Calculated properties

r2SCAN meta-GGA predicts that MnFe8 in I4/mmm has a net magnetic moment of 1.9 μB/atom.
r2SCAN meta-GGA predicts that monteponite (cadmium(II) oxide) has a net magnetic moment of 0.0 μB/atom.